Simulation summary

Formula & Symmetry & measured & Functional & Remark & Formation energy [eV/atom] \\
\hline
Ta3W5 & Cmmm & - & HSE06 & - & -0.1 \\
MgCd$_{3}$SeTe$_{3}$ & R3m & - & SevenNet-0 (machine-learned potential) & - & -0.6 \\
Na3AuO & Pm-3m & - & WC & - & -0.8 \\
Ru3ZnSi2 & P4/mmm & - & PET-MAD-S 1.6 (machine-learned potential) & - & -0.5 \\
sodium tin tribromide & Cmc2$_{1}$ & - & r2SCAN+rVV10 & - & -1.4 \\
TiFeO$_{3}$ & Amm2 & TiFeO3 (ilmenite, R-3): formation enthalpy -1231.3 kJ/mol, or -2.5523 eV/atom (298 K) & r2SCAN & - & -2.5 \\
Cu$_{2}$GaBTe$_{3}$Se & P1 & - & HSE06 & - & -0.2 \\
Mg$_{2}$HfTiO$_{6}$ & R3 & - & r2SCAN & - & -3.3 \\
SrPd$_{2}$Si$_{2}$ & I4/mmm & - & PBEsol & - & -0.8 \\
Cr$_{4}$Mg & I4/m & - & r2SCAN+rVV10 & doubtful: it includes the strain energy of another functional's geometry & 0.6 \\
AgNaSn$_{2}$I$_{6}$ & R3 & - & SevenNet-0 (machine-learned potential) & - & -0.7 \\
Ca4Cu4As2BiSb & Imm2 & - & r2SCAN & - & -0.8 \\
Ti2RuCu & Fm-3m & - & HSE06 & - & -0.4 \\
SrNi$_{2}$As$_{2}$ & P-3m1 & - & AM05 & - & -0.6 \\
Mg$_{4}$SnS$_{5}$ & Immm & - & r2SCAN & - & -1.4 \\
Zr$_{6}$FeIn$_{2}$ & P-62m & - & HSE06 & - & -0.1 \\
Pb$_{2}$CdSnTe$_{4}$ & P4mm & - & optB88-vdW & - & -0.4 \\
InCdBiBr$_{6}$ & P312 & - & r2SCAN & - & -1.0 \\
YNiCuZn & R3m & - & r2SCAN & - & -0.3 \\
CdSn2ZnO4 & Pm & - & MACE-MPA-0 (machine-learned potential) & - & -1.3 \\
HfNbAl$_{4}$ & F-43m & - & WC & - & -0.4 \\
BaSr2S3 & Immm & - & BLYP & - & -2.3 \\
In$_{2}$GaP$_{3}$ & R3 & - & OFR2 & - & -0.3 \\
AgCu$_{4}$Sn & F-43m & - & PET-MAD-S 1.6 (machine-learned potential) & - & 0.0 \\